Computed values

When the recoil ejection of Si from the surface of clean Si(100) surface with the p(2×2) buckled-dimer reconstruction (kick 50° from the outward normal at a random open azimuth to the Si atom, which has 3 Si-Si bonds to the surface and is outermost, 1.18 nm² cell at 0 K) is calculated with r2SCAN molecular dynamics (remark: this method missed its lab check on differences between elements' cohesive energies), the critical recoil energy is 14.1 eV and the threshold recoil energy as a multiple of the removal energy without relaxation is 2.22.